Calculated properties

formula  case  method  remark  result
a free-standing (011) film of 8 cation layers cut from polar orthorhombic (Pca21) HfO2  polar axis c, bare  HSE06 on r2SCAN+rVV10 geometries  not checked against measurements; includes the effect of the field from its faces' net charge; it may have no barrier to the lower form; only metastable  slab energy in excess of the bulk crystal divided by the total area of both surfaces 1.723 J m⁻²; energy difference E − E_m (m: bulk monoclinic P21/c phase) 571.7 meV per cation
gaseous ZrH2  name: zirconium dihydride  PBE0-D3(BJ)//ωB97X-D3(BJ)  -  electron affinity E(optimized neutral) − E(optimized anion) 0.61 eV